compound & symmetry & case & method & remark & result \\
\hline
chalcopyrite In$_{0.5}$Ga$_{0.5}$P & - & -1.5% biaxial strain in the (001) plane & PET-OMAD-S (machine-learned potential) & - & energy difference ΔE with respect to the unstrained lattice 3.033 meV atom⁻¹; mean in-plane stress (negative in compression) -1.478 GPa \\
FeSi-type PtAl & - & - & EAM (force field) & - & cell volume per atom 15.3 Å3/atom \\
ordered Sn$_{0.5}$Si$_{0.5}$C & P6$_{3}$mc & +1.5% uniaxial strain along [11-20], other dimensions held & DFT (PBEsol) & - & mean nearest-neighbour (NN) spacing 1.955 angstrom; smallest first-neighbour distance of tin 2.104 angstrom; first-shell Sn bond distance (max.) 2.200 angstrom \\
cristobalite-type boron orthophosphate & - & -1.5% uniaxial strain along [110], other dimensions held & hybrid DFT (HSE06) & - & calculated minimum direct energy gap 9.461 eV \\
W$_{2}$Ag & Fmmm & +1.5% uniaxial strain along [100], other dimensions held & DFT (PBE) & - & N(E) within ~0.2 eV of E$_{F}$ 0.731 states/eV per atom; mean carrier speed at the Fermi energy 5.012 10⁵ m/s; energy difference ΔE with respect to the unstrained lattice 3.037 meV atom⁻¹; longitudinal stress in uniaxial tension (+) or compression (−) 4.841 GPa \\
Sn2SSe & - & sheet, on the lattice of Ge2SSe & DFT (PBEsol) & - & calculated band gap 0.98 eV \\
Pb$_{3}$CdS$_{4}$ & Pmmm & +1% biaxial strain in the (001) plane & SevenNet-0 (machine-learned potential) & - & energy difference ΔE with respect to the unstrained lattice 1.406 meV atom⁻¹; mean in-plane stress (negative in compression) 0.875 GPa \\
Nb$_{2}$WMoS$_{8}$ & Pmm2 & - & r2SCAN+rVV10 & - & cell length a 3.258 angstrom; b-axis lattice constant 12.12 angstrom; unit-cell parameter c 5.649 angstrom; calculated density 5.378 g/cm³; mean nearest-neighbour (NN) spacing 2.435 angstrom; smallest first-neighbour distance of molybdenum 2.424 angstrom \\
BaHf$_{2}$O$_{5}$ & C2/m & - & DFT (PBEsol) & - & calculated density 8.130 g/cm³; mean nearest-neighbour (NN) spacing 2.081 angstrom; cell length a 18.14 angstrom; b-axis lattice constant 4.079 angstrom; unit-cell parameter c 9.743 angstrom; β (conventional cell) 102.5 degrees \\
Pb3Si3N8 & P-6 & - & MACE-MPA-0 (machine-learned potential) & - & shear modulus (VRH average) 34.08 GPa; Hill Young's modulus E$_{H}$ 87.04 GPa; elastic constant C$_{11}$ 100.5 GPa; elastic constant C$_{12}$ 49.07 GPa; elastic constant C$_{13}$ 27.67 GPa; elastic constant C$_{33}$ 185.6 GPa \\
W4Hf3Si5 & Cm & - & PET-MAD-S 1.6 (machine-learned potential) & - & cell volume per atom 16.5 Å3/atom \\
chalcopyrite lithium gallium ditelluride & - & - & DFT (PBEsol) & - & elastic constant C$_{13}$ 25.83 GPa; elastic constant C$_{33}$ 41.68 GPa; elastic constant C$_{44}$ 18.65 GPa; Poisson's ratio (Voigt–Reuss–Hill average) 0.313; isotropic aggregate V$_{P}$ 3.136 km/s; aggregate shear-wave velocity V$_{S}$ 1.636 km/s \\
NbP (niobium monophosphide) & Fm$\bar{3}$m & - & DFT (r2SCAN) & doubtful: it includes the strain energy of another functional's geometry & energy relative to the I41md phase 406.4 meV atom⁻¹ \\
MnRhNiSn & F$\bar{4}$3m & +2% biaxial strain in the (111) plane & DFT (PBEsol) & - & cell length a 6.166 angstrom; calculated density 9.505 g/cm³; mean nearest-neighbour (NN) spacing 2.595 angstrom; smallest first-neighbour distance of nickel 2.580 angstrom; first-shell Ni bond distance (max.) 2.700 angstrom; perpendicular strain ε$_{⊥}$ along the (111) normal -1.380 % \\
TaIrAl$_{2}$ & I$\bar{4}$m2 & - & MACE-MPA-0 (machine-learned potential) & - & cell volume per atom 15.3 Å3/atom \\
CdAlGaS$_{4}$ & P2 & +2% uniaxial strain along [100] & HSE06@PBE & - & calculated minimum direct energy gap 3.346 eV \\